{"compound": "the intermediate in the aqueous cleavage of the Si-N bond of Si(OH)3-NHSiH3 (a cluster model of silicon nitride) by H2SO4", "system": "3 further explicit waters, etchant at 1 mol/L, its parts already together, associative path; at this point: adduct", "method": "B3LYP-D4/C-PCM", "Si-N distance (bond to the leaving group) [Å]": 1.962}
{"compound": "an adlayer of NH on Rh(111)", "system": "1.01 nm² cell", "method": "rev-vdW-DF2", "work function (1.0 per nm²) [eV]": 5.10, "mean Bader charge per adsorbate (1.0 per nm²) [e]": -0.49, "work function (4.0 per nm²) [eV]": 4.18, "mean Bader charge per adsorbate (4.0 per nm²) [e]": -0.51, "work function (6.0 per nm²) [eV]": 3.56, "mean Bader charge per adsorbate (6.0 per nm²) [e]": -0.52}
{"compound": "clean TiN(100) surface", "system": "reaction [C2H5S]* + Ru(tmm)(CO)3 → [C2H5S]Ru(tmm)(CO)2* + CO (Ru(tmm)(CO)3 = tricarbonyl(trimethylenemethane)ruthenium) at a full inhibitor layer of ethanethiol (bound by EtSH → C2H5S* + ½ H2; 5.0 per nm²), less one molecule per cell,, 1.78 nm² surface unit cell", "method": "r2SCAN+rVV10", "remark": "an unconfirmed saddle", "Bader charge of the reacting S atom at the transition state [e]": -0.49, "Bader charge of the reacting Ru atom at the transition state [e]": 0.87, "Bader charge of the reacting C atom at the transition state [e]": 1.12}
{"compound": "monoclinic HfO2", "system": "molybdenum-for-hafnium substitution (Mo_Hf), total magnetic moment 1 μB for q = +1 and 2 μB for q = 0", "method": "HSE06", "transition level above valence band (+1/0) [eV]": 2.61, "transition level below conduction band (+1/0) [eV]": 3.11}
{"compound": "cubic cobalt silicide CoSi", "space_group": "P213", "system": "rhenium-for-cobalt substitution (Re_Co)", "method": "r²SCAN", "remark": "it's magnetic in only some functionals", "relaxation volume (216-site supercell) [Å³]": 9.3, "distance from the defect atom to the nearest Si atom [Å]": 2.34, "displacement of the Re defect atom from the center of its site [Å]": 0.06, "Bader charge of the Re defect atom [e]": -1.16}
{"compound": "gallium zinc oxide (amorphous, 1 Ga per 5 Zn)", "system": "Zn atom (neighbours O at 1.95, 1.96, 2.06, 2.12 and 2.31 Å; nearest metal Zn at 2.87 Å), melt-quench model no. 2, without defects", "method": "r²SCAN", "remark": "not checked against measurements; a learned potential made the glass", "initial-state Zn 1s binding-energy shift (relative to its element's mean in the defect-free film) [eV]": -0.17}
{"compound": "Be-doped rock-salt MgO (1 Be replacing Mg in 16 formula units)", "system": "+1% biaxially strained (001) film, Cm structure", "method": "r2SCAN+rVV10", "remark": "not checked against measurements", "share of O in the valence band edge": 0.98, "share of O in the conduction band edge": 0.50, "share of Mg in the conduction band edge": 0.43, "share of Be in the conduction band edge": 0.07}
{"compound": "initially bare Mo(110), after adsorbing 14.3 N per nm²", "system": "reaction NH3(g) → N(surface) + 3/2 H2(g), 0.84 nm² cell", "method": "RPBE//r2SCAN+rVV10", "remark": "r2SCAN+rVV10 missed its lab check; a rebuilt layer, which a real surface needn't reach", "mean reaction energy (from zero up to this coverage) [eV]": -0.07}
{"compound": "Si", "system": "indium-antimony pair (In_Si–Sb_Si), charge 0, atom: Sb with 3 Si at 2.53 Å and 1 In at 2.74 Å, part of the defect", "method": "r2SCAN ΔSCF", "remark": "such values missed their lab check, which had only other elements; one k-point can split like atoms by about 0.3 eV", "core-level Sb 3d binding-energy shift (relative to Sb on Si's site at charge +1) [eV]": -0.73, "initial-state part of the Sb 3d shift (relative to Sb on Si's site at charge +1) [eV]": -0.72, "final-state (screening) part of the Sb 3d shift (relative to Sb on Si's site at charge +1) [eV]": -0.01}
{"compound": "Si2N2O", "space_group": "Cmc21", "system": "Cu on Si's site, charge -1, spin 1, about C1 symmetry, nucleus: Si with 1 O at 1.59 Å and 3 N at 1.74 Å, 3.06 Å from the atom with the most spin", "method": "r2SCAN on HSE06 geometries", "net spin on the atom (in its Voronoi cell) [electrons]": 0.006}
{"compound": "anatase-phase TiO2 with 2 Y substituted for Ti and 1 O atom removed in a cell of 8 formula units", "system": "energetically preferred among sampled configurations, mechanically free, P1 structure", "method": "r2SCAN+rVV10", "remark": "not checked against measurements; the anatase cell is probably only metastable; the anatase cell is partly reconstructed", "effective coordination number of Y": 6.4, "largest displacement of Y from its ideal site [Å]": 1.03, "largest displacement of O from its ideal site [Å]": 1.55}
{"compound": "OH-covered Cu2O(100) (5.6 bridging OH per nm²), a model for native Cu oxide", "system": "inhibitor layer of butanethiol (bound by BuSH + OH* → C4H9S* + H2O), 1.43 nm² surface unit cell", "method": "HSE06-D3(BJ)//r2SCAN+rVV10", "remark": "r2SCAN+rVV10 missed its lab check on layers' densities and losses", "reaction energy per added molecule (from 0 to 0.7 per nm²) [eV]": -1.46, "reaction energy per added molecule (from 0.7 to 1.4 per nm²) [eV]": -1.50, "reaction energy per added molecule (from 1.4 to 2.1 per nm²) [eV]": -1.64, "reaction energy per added molecule (from 2.1 to 2.8 per nm²) [eV]": -1.60, "reaction energy per added molecule (from 2.8 to 3.5 per nm²) [eV]": -1.60, "reaction energy per added molecule (from 3.5 to 4.2 per nm²) [eV]": -1.62}
{"compound": "θ-Ga2Cu", "space_group": "P4/mmm", "system": "r2SCAN lattice parameters and atomic positions", "method": "PBEsol", "ballistic conductance per area (across the (001) plane) [×10¹⁵ S/m²]": 0.657, "ballistic conductance per area (across the (100) plane) [×10¹⁵ S/m²]": 0.799, "ballistic conductance per area (across the (110) plane) [×10¹⁵ S/m²]": 0.832, "ballistic conductance per area (across the (101) plane) [×10¹⁵ S/m²]": 0.780, "ballistic conductance per area (across the (111) plane) [×10¹⁵ S/m²]": 0.829}
{"compound": "gaseous CrO2(OH)2⁻", "system": "doublet, anion of: dihydroxodioxochromium", "method": "ωB97X-D3(BJ)", "Hirshfeld charge on the Cr atom [e]": 0.61, "Hirshfeld charge on each lone O on the central Cr [e]": -0.47, "Hirshfeld charge on each hydroxo ligand [e]": -0.33, "Hirshfeld spin population on the Cr atom": 1.00, "Hirshfeld spin population on each lone O on the central Cr": -0.04, "lowest Hirshfeld spin population on one hydroxo ligand": 0.03}
{"compound": "the gas-phase reaction [Sn(NH2)2]2 → 2 Sn(NH2)2", "method": "a collision-limit estimate on ωB97M-V//PBE0-D3(BJ)", "remark": "not checked against measurements", "log10 of an upper bound on the high-pressure rate constant in s⁻¹ (200 °C)": 4.5, "log10 of an upper bound on the high-pressure rate constant in s⁻¹ (300 °C)": 7.1, "log10 of an upper bound on the high-pressure rate constant in s⁻¹ (400 °C)": 9.0}
{"compound": "hydroxylated α-Al2O3(0001), with 15.3 bridging OH per nm², after adsorbing 4.4 HCl per nm²", "system": "removal of one surface atom as AlCl3(g), 1.37 nm² cell", "method": "rev-vdW-DF2//r2SCAN+rVV10", "remark": "not checked against measurements; an upper bound", "removal energy (at the easiest site found, with any ligands taken from the surface) [eV]": 3.49}